With r²SCAN on HSE06 geometries, we obtain for the Si-vacancy pair (Si(B)–V(N)) in hexagonal BN (at the measured lattice, charge -1, spin 1/2, about C2 symmetry, nucleus: B with 3 N at 1.43 to 1.47 Å, 3.02 Å from the atom with the most spin, mean of 2 alike) (remark: in a test radical the isotropic part was over 25% off the all-electron value) an isotropic hyperfine parameter a for ¹¹B of 3.46 MHz and a ¹¹B anisotropic hyperfine constant b (A∥ = a + 2b) of 0.66 MHz.